DFT results

| formula | symmetry | case | theory | computed smallest direct gap [eV] |
|---|---|---|---|---|
| Bi2Br7Rb(010) surface | P-1, no. 2 | film thickness 9.1 Å | HSE06 | 3.790 |